Simulation summary

Compound; Symmetry; Functional; Result
CaB2C2; I4/mcm; HSE06 hybrid DFT; "calculated least direct gap 1.67 eV; density 2.70 g/cm³; energy above competing phases -61 meV/atom"
Li4SeS2; Cm, #8; r2SCAN meta-GGA; magnetic moment 0.00 μB/atom